First-principles data

Mo(C₆H₆)₂(g) → Mo(s) + 2 C₆H₆(g) was studied in r2SCAN+rVV10//rev-vdW-DF2 (remark: this method missed its lab check, putting depositions too far uphill), where its electronic reaction energy equals -1.48 eV, its reaction free energy with each gas at 1 bar (200 °C) equals -2.25 eV, its reaction free energy with each gas at 1 bar (300 °C) equals -2.41 eV and its reaction free energy with each gas at 1 bar (400 °C) equals -2.57 eV.